First-principles data

Task: estimate the B3LYP result for Ca15HfSn16O48 (R3).
Answer: magnetic moment per atom 0.0 μB per atom

Task: estimate the HSE06 hybrid DFT result for LaYO₃ (#8).
Answer: magnetic moment per atom 0.0 μB per atom

Q: What does r2SCAN meta-GGA give for Ta2VAu2C2 (R-3m)?
A: The magnetic moment per atom is 0.0 μB per atom.

Task: estimate the r²SCANh result for Ca₆Cu₆BiSbP₄ (#38).
Answer: magnetic moment per atom 0.0 μB per atom

Q: What does r2SCAN meta-GGA give for Pr₇CoNi₂₈Ru₆ (#174) (remark: 4f moments left out; the magnetic order is undecided)?
A: The magnetic moment per atom is 0.4 μB per atom.

Q: What does r2SCAN meta-GGA give for 1T-CoSe₂?
A: The magnetic moment per atom is 0.0 μB per atom.

Q: What does HSEsol give for Cs₁₄Ag₇Bi₆AuCl₄₂ (#2)?
A: The magnetic moment per atom is 0.0 μB per atom.

Q: What does r2SCAN meta-GGA give for RaLa₉Ge₂S₈ (#129)?
A: The magnetic moment per atom is 0.0 μB per atom.